Y$_{Ca}$–Na$_{Ca}$ in alpha-CaF$_{2}$ (energetically preferred configuration in each charge state) was studied in r2SCAN (remark: not checked against measurements), where its P$_{min}$ (q = 0), lowest principal value of the elastic dipole tensor P$_{ij}$ (P > 0 for expansion) equals 0.2 eV, its middle principal value of the elastic dipole tensor P$_{ij}$ at q = 0 (positive = expands the crystal) equals 0.2 eV and its largest eigenvalue of the defect force-dipole tensor at charge 0 (positive when the defect expands the lattice) equals 0.4 eV.
Within DD-r²SCAN, H$_{i}$–Zn$_{Al}$ in α-Al$_{2}$O$_{3}$ (R-3c) (energetically preferred configuration in each charge state) (remark: the supercell may bias an open shell's anisotropy; not checked against measurements) is found to have a lowest principal value of the force dipole tensor at defect charge q = +2, Fermi level at the top of the valence band (positive when it dilates the crystal) of 12.8 eV, a middle principal elastic dipole moment at charge +2, Fermi level at VBM (sign convention: positive expands the crystal) of 14.8 eV and an elastic dipole tensor, max. principal value (q = +2, E$_{F}$ at VBM, > 0 for expansion) of 27.9 eV.
Ge on Ga's site next to interstitial N in wurtzite GaN (P63mc) (in its lowest form at each charge) was studied in HSE06 (remark: not checked against measurements), where its lowest principal value of the force dipole tensor at defect charge q = +1, Fermi level at the top of the valence band (positive when it dilates the crystal) equals 7.3 eV, its middle principal elastic dipole moment at charge +1, Fermi level at VBM (sign convention: positive expands the crystal) equals 13.6 eV and its elastic dipole tensor, max. principal value (q = +1, E$_{F}$ at VBM, > 0 for expansion) equals 21.5 eV.
Sn$_{In}$–N$_{O}$ in bixbyite In$_{2}$O$_{3}$ (energetically preferred configuration in each charge state) was studied in r2SCAN (remark: not checked against measurements), where its P$_{min}$ (q = 0), lowest principal value of the elastic dipole tensor P$_{ij}$ (P > 0 for expansion) equals -0.7 eV, its middle principal value of the elastic dipole tensor P$_{ij}$ at q = 0 (positive = expands the crystal) equals -0.4 eV and its largest eigenvalue of the defect force-dipole tensor at charge 0 (positive when the defect expands the lattice) equals 0.6 eV.
Within DD-r²SCAN, Al on Ge's site next to a vacancy of O in α-quartz GeO2 (P3121) (in its lowest form at each charge) (remark: the supercell may bias an open shell's anisotropy; not checked against measurements) is found to have a P$_{min}$ (q = 0), lowest principal value of the elastic dipole tensor P$_{ij}$ (P > 0 for expansion) of -3.1 eV, a middle principal value of the elastic dipole tensor P$_{ij}$ at q = 0 (positive = expands the crystal) of -0.6 eV and a largest eigenvalue of the defect force-dipole tensor at charge 0 (positive when the defect expands the lattice) of 4.6 eV.
A Ru$_{Ga}$ center in zinc-blende GaAs (F-43m) (energetically preferred configuration in each charge state) was studied in DD-r²SCAN, where its P$_{min}$ (q = 0), lowest principal value of the elastic dipole tensor P$_{ij}$ (P > 0 for expansion) equals -3.9 eV, its middle principal value of the elastic dipole tensor P$_{ij}$ at q = 0 (positive = expands the crystal) equals -3.4 eV and its largest eigenvalue of the defect force-dipole tensor at charge 0 (positive when the defect expands the lattice) equals 2.9 eV.
Within HSEsol, Sc$_{Hf}$–Nb$_{Hf}$ in monoclinic HfO$_{2}$ (P2$_{1}$/c) (energetically preferred configuration in each charge state) (remark: the supercell may bias an open shell's anisotropy; not checked against measurements) is found to have a lowest principal value of the force dipole tensor at defect charge q = -1, Fermi level at the top of the valence band (positive when it dilates the crystal) of -4.6 eV, a middle principal elastic dipole moment at charge -1, Fermi level at VBM (sign convention: positive expands the crystal) of -1.4 eV and an elastic dipole tensor, max. principal value (q = -1, E$_{F}$ at VBM, > 0 for expansion) of 2.9 eV.
Sr$_{Zr}$–N$_{O}$ in m-ZrO$_{2}$ (energetically preferred configuration in each charge state) was studied in DD-r²SCAN (remark: the supercell may bias an open shell's anisotropy; not checked against measurements), where its lowest principal value of the force dipole tensor at defect charge q = +2, Fermi level at the top of the valence band (positive when it dilates the crystal) equals 14.2 eV, its middle principal elastic dipole moment at charge +2, Fermi level at VBM (sign convention: positive expands the crystal) equals 17.5 eV and its elastic dipole tensor, max. principal value (q = +2, E$_{F}$ at VBM, > 0 for expansion) equals 26.7 eV.
Within r2SCAN, C$_{Si}$–C$_{Si}$ in 3C-SiC (energetically preferred configuration in each charge state) (remark: the pair may not be bound; not checked against measurements) is found to have a P$_{min}$ (q = 0), lowest principal value of the elastic dipole tensor P$_{ij}$ (P > 0 for expansion) of -27.6 eV, a middle principal value of the elastic dipole tensor P$_{ij}$ at q = 0 (positive = expands the crystal) of -27.4 eV and a largest eigenvalue of the defect force-dipole tensor at charge 0 (positive when the defect expands the lattice) of -26.1 eV.
V$_{C}$–Te$_{C}$ in diamond (C) (most stable configuration on the diffusion path) was studied in r2SCAN (remark: depends on the cell's size; this method missed its lab check), where its P$_{min}$ (q = 0), lowest principal value of the elastic dipole tensor P$_{ij}$ (P > 0 for expansion) equals -5.6 eV, its middle principal value of the elastic dipole tensor P$_{ij}$ at q = 0 (positive = expands the crystal) equals 47.5 eV and its largest eigenvalue of the defect force-dipole tensor at charge 0 (positive when the defect expands the lattice) equals 47.5 eV.
A Mg$_{B}$ center in zinc-blende BN (energetically preferred configuration in each charge state) was studied in HSE06 (remark: not checked against measurements), where its P$_{min}$ (q = 0), lowest principal value of the elastic dipole tensor P$_{ij}$ (P > 0 for expansion) equals 21.6 eV, its middle principal value of the elastic dipole tensor P$_{ij}$ at q = 0 (positive = expands the crystal) equals 26.7 eV and its largest eigenvalue of the defect force-dipole tensor at charge 0 (positive when the defect expands the lattice) equals 26.7 eV.
S on O's site next to interstitial H in α-quartz SiO2 (P3221) (in its lowest form at each charge) was studied in DD-r²SCAN (remark: not checked against measurements), where its lowest principal value of the force dipole tensor at defect charge q = +1, Fermi level at the top of the valence band (positive when it dilates the crystal) equals 1.1 eV, its middle principal elastic dipole moment at charge +1, Fermi level at VBM (sign convention: positive expands the crystal) equals 2.5 eV and its elastic dipole tensor, max. principal value (q = +1, E$_{F}$ at VBM, > 0 for expansion) equals 9.0 eV.
Ca on Ga's site next to F on O's site in β-Ga2O3 (C2/m) (in its lowest form at each charge) was studied in DD-r²SCAN (remark: not checked against measurements), where its P$_{min}$ (q = 0), lowest principal value of the elastic dipole tensor P$_{ij}$ (P > 0 for expansion) equals 13.1 eV, its middle principal value of the elastic dipole tensor P$_{ij}$ at q = 0 (positive = expands the crystal) equals 14.9 eV and its largest eigenvalue of the defect force-dipole tensor at charge 0 (positive when the defect expands the lattice) equals 18.5 eV.
N$_{i}$–Bi$_{Si}$ in diamond cubic Si (Fd-3m) (energetically preferred configuration in each charge state) was studied in HSE06, where its lowest principal value of the force dipole tensor at defect charge q = +2, Fermi level at the top of the valence band (positive when it dilates the crystal) equals 2.1 eV, its middle principal elastic dipole moment at charge +2, Fermi level at VBM (sign convention: positive expands the crystal) equals 15.5 eV and its elastic dipole tensor, max. principal value (q = +2, E$_{F}$ at VBM, > 0 for expansion) equals 23.3 eV.
Within r2SCAN, V$_{Si}$–V$_{O}$ in Si$_{2}$N$_{2}$O (Cmc2$_{1}$) (energetically preferred configuration in each charge state) (remark: the supercell may bias an open shell's anisotropy; not checked against measurements) is found to have a lowest principal value of the force dipole tensor at defect charge q = -1, Fermi level at the top of the valence band (positive when it dilates the crystal) of 2.6 eV, a middle principal elastic dipole moment at charge -1, Fermi level at VBM (sign convention: positive expands the crystal) of 2.9 eV and an elastic dipole tensor, max. principal value (q = -1, E$_{F}$ at VBM, > 0 for expansion) of 9.7 eV.
Within HSE06, an Ag$_{Zn}$ center in zinc-blende ZnS (energetically preferred configuration in each charge state) (remark: not checked against measurements) is found to have a P$_{min}$ (q = 0), lowest principal value of the elastic dipole tensor P$_{ij}$ (P > 0 for expansion) of 0.5 eV, a middle principal value of the elastic dipole tensor P$_{ij}$ at q = 0 (positive = expands the crystal) of 4.2 eV and a largest eigenvalue of the defect force-dipole tensor at charge 0 (positive when the defect expands the lattice) of 4.2 eV.
Within PBEsol, vanadium at an interstitial site in rutile SnO$_{2}$ (most stable configuration on the diffusion path) (remark: the supercell may bias an open shell's anisotropy; not checked against measurements) is found to have a lowest principal value of the force dipole tensor at defect charge q = +4, Fermi level at the top of the valence band (positive when it dilates the crystal) of 8.5 eV, a middle principal elastic dipole moment at charge +4, Fermi level at VBM (sign convention: positive expands the crystal) of 10.8 eV and an elastic dipole tensor, max. principal value (q = +4, E$_{F}$ at VBM, > 0 for expansion) of 18.5 eV.
Within r2SCAN, Ni on Zr's site next to a vacancy of Zr in rock-salt ZrN (Fm-3m) (in the lowest form on its migration path) (remark: a rival form or path lies close; not checked against measurements) is found to have a P$_{min}$, lowest principal value of the elastic dipole tensor P$_{ij}$ (P > 0 for expansion) of -11.2 eV, a second-largest principal component of the elastic dipole tensor (positive if the defect expands the lattice) of -5.5 eV and a P$_{1}$ (elastic dipole principal values ordered P$_{1}$ ≥ P$_{2}$ ≥ P$_{3}$, positive for dilatation of the crystal) of -2.0 eV.
Within HSE06, an Au$_{Ge}$ center in diamond-cubic Ge (Fd-3m) (energetically preferred configuration in each charge state) (remark: the spin is unsure) is found to have a lowest principal value of the force dipole tensor at defect charge q = +1, Fermi level at the top of the valence band (positive when it dilates the crystal) of -2.4 eV, a middle principal elastic dipole moment at charge +1, Fermi level at VBM (sign convention: positive expands the crystal) of -2.4 eV and an elastic dipole tensor, max. principal value (q = +1, E$_{F}$ at VBM, > 0 for expansion) of 10.1 eV.